Simulation summary

| Crystal | Symmetry | System | Functional | Remark | Result |
|---|---|---|---|---|---|
| NiPt2Ta (100) | Pmmn, No. 59 | 4.4 Å thick layer | BLYP | - | workfunction 4.63 eV |
| BeCd3Se2Te2 | Cmm2, No. 35 | - | DFT-LDA | - | heat of formation -0.44 eV/atom |
| HfV3Al2C2 | P3m1 | Mo substituting for V (site 3 of 3), 1 in 12 | AM05 | doubtful: it includes the strain energy of another functional's geometry | ΔE_sub 0.40 eV |
| AlCuRhTi | F-43m, No. 216 | Ga-for-Al substitution (Ga_Al), on 1 of 8 sublattice sites | r2SCAN meta-GGA | - | ΔE_sub 0.44 eV |
| CuPS3 | P42/mnm | Se substituting for S (2-fold site), 1 in 24 | DFT (PBEsol) | - | ΔE_sub 0.30 eV |
| AsO | P-1, No. 2 | - | rVV10 | - | V/N 15.9 Å³ per atom |
| AsCs2Tl (010) | P21/m, No. 11 | 7.5 Å thick layer | r2SCAN meta-GGA | - | surface energy per unit area 0.21 J m-2 |
| Pt2Cu3 | C2/m | neutral B interstitial, 30-atom cell, Pt-rich | optB88-vdW | doubtful: it includes the strain energy of another functional's geometry | ΔE_f 1.25 eV |